Crystal	System	Theory	Remark	Result
zinc-blende Si$_{0.5}$Ge$_{0.5}$	Se dopant on a Si site, an ordered alloy, charge 0, atom: Ge with 3 Si at 2.38 Å and 1 Se at 2.58 Å, 2.6 Å from the defect	HSE06 ΔSCF on r2SCAN geometries	such values missed their lab check; one k-point can split like atoms by about 0.3 eV	ΔE$_{B}$(Ge 2p) relative to the perfect crystal 0.00 eV
gas-phase dissociative ionization e⁻ + Zn(iPr)2 → Zn(iPr) + iPr⁺ + 2 e⁻	-	B2GP-PLYP-D3(BJ)//ωB97X-D3(BJ)	not checked against measurements	0 K thermochemical limit for the reaction 9.80 eV